First-principles data

Within HSE, a Zn-on-Ga antisite defect complexed with a Ga-on-Zn antisite defect (Zn(Ga)–Ga(Zn)) in IGZO (InGaZnO4) (space group P2/m) (Ga and Zn ordered in rows, charge +1, spin 1/2, about C1 symmetry, nucleus: Zn with 4 O at 1.93 to 2.05 Å, part of the defect, 2.49 Å from the atom with the most spin) (remark: the isotropic part lacks core polarization) is found to have a smallest-magnitude principal value of the ⁶⁷Zn hyperfine tensor of -19.9 MHz, a zinc-67 hyperfine interaction along the principal axis of intermediate coupling strength of -25.8 MHz and a ⁶⁷Zn A-tensor principal value (largest by magnitude) of -28.0 MHz. Within r²SCAN, C on Si's site next to interstitial H in alpha-quartz SiO2 (space group P3221) (charge +1, atom: C with 3 O at 1.28 to 1.29 Å, part of the defect) is found to have a C Bader charge q (ground state) of 2.42 e. Within r²SCAN+rVV10, TiO2 (anatase, 8 f.u.) with Sc on 1 of the Ti sites and Cl on 1 of the O sites (lowest arrangement found, stress-free, space group P1, the ideal anatase cell's axes a ≤ b) (remark: this method missed its lab check; functionals give different space groups; the cell is polar, so this may be a frozen ferroelectric's response) is found to have an a-axis soft-mode frequency of 146 cm^-1, a soft TO mode frequency for E ∥ b of 46 cm^-1, a soft phonon frequency for polarization along c of 346 cm^-1, a Δε_soft/ε_ion along a of 0.26, a soft-mode share of the b-axis lattice permittivity of 0.68 and a soft-mode share of the c-axis lattice permittivity of 0.29. The reaction Al* + F* + Hhfac(g) → Al(hfac)* + HF(g) at a top Al atom (originally bonded to 3 F and 3 O) on fluorinated α-Al2O3 (0001) surface with an F coverage of 10.2 nm⁻² (in a rebuilt form of the surface, 1.37 nm² cell) was studied in ωB97M-V//r²SCAN+rVV10 (remark: not checked against measurements; the starting site has a lower form; the surface has many rebuilt forms, and lower ones may exist), where its reaction energy of the ligand uptake step equals -1.21 eV. Within r²SCAN+rVV10, a β-Ga2O3(001) slab in vacuum (6 cation layers, bulk space group C2/m) (indexed on a 12.2 × 3.0 × 5.8 Å cell, 2×1 cell, with 5 H2O taken up on each face per 37 Å² cell) (remark: not checked against measurements) is found to have an effective coordination number in cation layer 1 from the surface, averaged over both faces of 4.9, an effective coordination number in cation layer 2 from the surface, averaged over both faces of 4.9 and an effective coordination number in cation layer 3 from the surface, averaged over both faces of 4.9. Within harmonic transition-state theory on rev-vdW-DF2, the reaction SiH2OH* → SiHOH* + H* on Mo(111) (remark: this method missed its lab check on barriers) is found to have a log10 of the forward rate constant in s⁻¹ at 200 °C of 10.9, a log10 of the forward rate constant in s⁻¹ at 300 °C of 11.3, a log10 of the forward rate constant in s⁻¹ at 400 °C of 11.6 and a log10 of the reverse rate constant in s⁻¹ at 300 °C, per site at unit coverages of 9.1. Within r²SCAN-D4//ωB97X-D3(BJ), the gas-phase dissociative ionization e⁻ + CH2FCHF2 → CHF2CH2 + F⁺ + 2 e⁻ (parent molecule: 1,1,2-trifluoroethane) is found to have a thermochemical threshold at 0 K of 22.08 eV. The initial uptake of methylsilane with no inhibitor on Si0.5Ge0.5(100)-(2×1), with one Cl on each dimer atom versus amorphous SiO2 with 4.1 OH per nm² (precursor at 10 Pa) was studied in transition-state theory on r²SCAN+rVV10 (no better than guessing on published processes) (remark: this method missed its lab check on sticking probabilities; first steps on ideal surfaces, not a film's selectivity; one patch of a glass that a learned potential made; the limits are for a further step that takes 1 s or no time; the slab has a lower form; this approach missed its lab check on selectivity), where its lower limit of log10 of the uptake-rate selectivity for Cl-terminated SiGe over SiO2 at 400 °C equals -8.9, its lower limit of log10 of the uptake-rate selectivity for Cl-terminated SiGe over SiO2 at 500 °C equals -9.4, its lower limit of log10 of the uptake-rate selectivity for Cl-terminated SiGe over SiO2 at 600 °C equals -9.8, its upper bound on log₁₀[r_uptake(Cl-terminated SiGe)/r_uptake(SiO2)] at T = 400 °C equals -0.5, its upper bound on log₁₀[r_uptake(Cl-terminated SiGe)/r_uptake(SiO2)] at T = 500 °C equals -0.3 and its upper bound on log₁₀[r_uptake(Cl-terminated SiGe)/r_uptake(SiO2)] at T = 600 °C equals -0.2. Within vdW-DF2, Zr(NMe2)4 adsorbed on bare Cu(111) (coverage 0.67 per nm², intact) is found to have a shortest N(adsorbate)-Cu(surface) bond length of 2.22 Å. An In atom (bonded to 6 O; to 5 O without the defect; 3.98 Å from the defect) at interstitial H (charge -1; as H on metal; nearest metals In at 1.9 Å, In at 1.9 Å, In at 2.1 Å, In at 3.0 Å and In at 3.2 Å) in amorphous ternary oxide containing indium and zinc in a mole ratio of 5 to 1 was studied in LAK on r²SCAN geometries (remark: such values missed their lab check, which had only other elements; a learned potential made the glass; usually not the lowest form at this charge), where its ¹¹⁵In quadrupole coupling C_Q (eQV_zz/h) equals 241 MHz. the gas-phase dissociation BF3(NCMe) → BF3 + MeCN (NCMe: acetonitrile) was studied in CCSD(T)//ωB97X-D3(BJ) (remark: not checked against measurements), where its 0 K bond dissociation energy equals 0.29 eV. Within PBEsol ΔSCF on r²SCAN+rVV10 geometries, a C atom (in CH3O; bonded to 3 H and O) of reacted SiMe3(OMe) (split into C3H9Si (on O) and CH3O (on Hf)) on hydroxylated monoclinic HfO2(-111) surface (2.3 terminal OH/nm², 2.3 bridging OH/nm²) (coverage 0.76 per nm²) (remark: its lab check passed, but had no case like this; other products may be lower) is found to have a BE(C 1s) relative to E_vac of the surface prior to adsorption (single-line experimental calibration) of 291.10 eV.